Formula & Space group & Theory & Total magnetic moment per atom [μB/atom] \\
\hline
GdW₂N₄ & Pmm2 & DFT-r2SCAN & 0.99 \\